Computed values

[r2SCAN + SOC + Boltzmann transport with a constant mean free path] Pd5Al3 (Pbam), r²SCAN meta-GGA geometry, axes labelled b, a, c from longest to shortest (remark: not checked against measurements): transverse orbital magnetoresistance Δρ/ρ (averaged over three axes, with field times mean free path at 100 T nm) = 3.1 %, transverse orbital magnetoresistance Δρ/ρ (averaged over three axes, with field times mean free path at 1000 T nm) = 62 %, longitudinal orbital magnetoresistance Δρ/ρ (averaged over three axes, with field times mean free path at 100 T nm) = 1.5 %, longitudinal orbital magnetoresistance Δρ/ρ (averaged over three axes, with field times mean free path at 1000 T nm) = 22 %
[HSE06 + Boltzmann transport with a constant mean free path] ZrBi (Cmcm), structure optimized with r2SCAN, axes chosen so that c > b > a (remark: not checked against measurements): transverse orbital magnetoresistance Δρ/ρ (averaged over three axes, with field times mean free path at 100 T nm) = 1.1 %, transverse orbital magnetoresistance Δρ/ρ (averaged over three axes, with field times mean free path at 1000 T nm) = 31 %, longitudinal orbital magnetoresistance Δρ/ρ (averaged over three axes, with field times mean free path at 100 T nm) = 0.38 %, longitudinal orbital magnetoresistance Δρ/ρ (averaged over three axes, with field times mean free path at 1000 T nm) = 8.2 %
[PBEsol + Boltzmann transport with a constant mean free path] 1T-TiSe2 (P-3m1), r2SCAN structure (remark: not checked against measurements; without dispersion, so weakly bound layers or chains may lie too far apart; it has a gap, or nearly one, in some functional, so may be no metal; the lattice has imaginary phonons at 295 K in one or more functionals): transverse orbital magnetoresistance Δρ/ρ (averaged over three axes, with field times mean free path at 100 T nm) = 1.3 %, transverse orbital magnetoresistance Δρ/ρ (averaged over three axes, with field times mean free path at 1000 T nm) = 63 %, longitudinal orbital magnetoresistance Δρ/ρ (averaged over three axes, with field times mean free path at 100 T nm) = 0.45 %, longitudinal orbital magnetoresistance Δρ/ρ (averaged over three axes, with field times mean free path at 1000 T nm) = 12 %
[HSE06 + Boltzmann transport with a constant mean free path] C14 Laves phase Na2Ba (P63/mmc), r2SCAN structure (remark: not checked against measurements; a lower, magnetic state may exist): transverse orbital magnetoresistance Δρ/ρ (averaged over three axes, with field times mean free path at 100 T nm) = 5.6 %, transverse orbital magnetoresistance Δρ/ρ (averaged over three axes, with field times mean free path at 1000 T nm) = 110 %, longitudinal orbital magnetoresistance Δρ/ρ (averaged over three axes, with field times mean free path at 100 T nm) = 2.3 %, longitudinal orbital magnetoresistance Δρ/ρ (averaged over three axes, with field times mean free path at 1000 T nm) = 24 %
[PBEsol + Boltzmann transport with a constant mean free path] L12 CuAu3, r2SCAN-relaxed structure (remark: not checked against measurements): transverse orbital magnetoresistance Δρ/ρ (averaged over three axes, with field times mean free path at 100 T nm) = 3.1 %, transverse orbital magnetoresistance Δρ/ρ (averaged over three axes, with field times mean free path at 1000 T nm) = 55 %, longitudinal orbital magnetoresistance Δρ/ρ (averaged over three axes, with field times mean free path at 100 T nm) = 0.64 %, longitudinal orbital magnetoresistance Δρ/ρ (averaged over three axes, with field times mean free path at 1000 T nm) = 12 %
[HSE06 + Boltzmann transport with a constant mean free path] BaNi2Si2 (Cmcm), at the r2SCAN equilibrium geometry, lattice constants ordered b < a < c (remark: not checked against measurements): transverse orbital magnetoresistance Δρ/ρ (averaged over three axes, with field times mean free path at 100 T nm) = 1.3 %, transverse orbital magnetoresistance Δρ/ρ (averaged over three axes, with field times mean free path at 1000 T nm) = 19 %, longitudinal orbital magnetoresistance Δρ/ρ (averaged over three axes, with field times mean free path at 100 T nm) = 0.57 %, longitudinal orbital magnetoresistance Δρ/ρ (averaged over three axes, with field times mean free path at 1000 T nm) = 6.5 %
[r2SCAN + SOC + Boltzmann transport with a constant mean free path] Ba5Ga5Sn (P-6m2), r2SCAN-relaxed structure (remark: not checked against measurements): transverse orbital magnetoresistance Δρ/ρ (averaged over three axes, with field times mean free path at 100 T nm) = 1.3 %, transverse orbital magnetoresistance Δρ/ρ (averaged over three axes, with field times mean free path at 1000 T nm) = 42 %, longitudinal orbital magnetoresistance Δρ/ρ (averaged over three axes, with field times mean free path at 100 T nm) = 0.49 %, longitudinal orbital magnetoresistance Δρ/ρ (averaged over three axes, with field times mean free path at 1000 T nm) = 9.8 %
[r2SCAN + Boltzmann transport with a constant mean free path] ScNiSn (Pnma), at the r2SCAN equilibrium geometry, lattice constants ordered b < a < c (remark: not checked against measurements): transverse orbital magnetoresistance Δρ/ρ (averaged over three axes, with field times mean free path at 100 T nm) = 1.9 %, transverse orbital magnetoresistance Δρ/ρ (averaged over three axes, with field times mean free path at 1000 T nm) = 39 %, longitudinal orbital magnetoresistance Δρ/ρ (averaged over three axes, with field times mean free path at 100 T nm) = 1.0 %, longitudinal orbital magnetoresistance Δρ/ρ (averaged over three axes, with field times mean free path at 1000 T nm) = 19 %
[r2SCAN + SOC + Boltzmann transport with a constant mean free path] delta-yttrium dihydride (Fm-3m), r2SCAN-relaxed structure (remark: not checked against measurements): transverse orbital magnetoresistance Δρ/ρ (averaged over three axes, with field times mean free path at 100 T nm) = 0.063 %, transverse orbital magnetoresistance Δρ/ρ (averaged over three axes, with field times mean free path at 1000 T nm) = 5.4 %, longitudinal orbital magnetoresistance Δρ/ρ (averaged over three axes, with field times mean free path at 100 T nm) = 0.057 %, longitudinal orbital magnetoresistance Δρ/ρ (averaged over three axes, with field times mean free path at 1000 T nm) = 4.7 %
[HSE06 + Boltzmann transport with a constant mean free path] purple plague (AuAl2), r2SCAN-relaxed structure (remark: not checked against measurements): transverse orbital magnetoresistance Δρ/ρ (averaged over three axes, with field times mean free path at 100 T nm) = 0.75 %, transverse orbital magnetoresistance Δρ/ρ (averaged over three axes, with field times mean free path at 1000 T nm) = 21 %, longitudinal orbital magnetoresistance Δρ/ρ (averaged over three axes, with field times mean free path at 100 T nm) = 0.73 %, longitudinal orbital magnetoresistance Δρ/ρ (averaged over three axes, with field times mean free path at 1000 T nm) = 17 %
[LAK + Boltzmann transport with a constant mean free path] cubic zirconium trialuminide, r2SCAN-relaxed structure (remark: not checked against measurements): transverse orbital magnetoresistance Δρ/ρ (averaged over three axes, with field times mean free path at 100 T nm) = 1.1 %, transverse orbital magnetoresistance Δρ/ρ (averaged over three axes, with field times mean free path at 1000 T nm) = 32 %, longitudinal orbital magnetoresistance Δρ/ρ (averaged over three axes, with field times mean free path at 100 T nm) = 0.59 %, longitudinal orbital magnetoresistance Δρ/ρ (averaged over three axes, with field times mean free path at 1000 T nm) = 11 %
[HSE06 + Boltzmann transport with a constant mean free path] LaZn4 (Cmcm), r²SCAN meta-GGA geometry, axes labelled b, a, c from longest to shortest (remark: not checked against measurements): transverse orbital magnetoresistance Δρ/ρ (averaged over three axes, with field times mean free path at 100 T nm) = 2.7 %, transverse orbital magnetoresistance Δρ/ρ (averaged over three axes, with field times mean free path at 1000 T nm) = 51 %, longitudinal orbital magnetoresistance Δρ/ρ (averaged over three axes, with field times mean free path at 100 T nm) = 1.2 %, longitudinal orbital magnetoresistance Δρ/ρ (averaged over three axes, with field times mean free path at 1000 T nm) = 18 %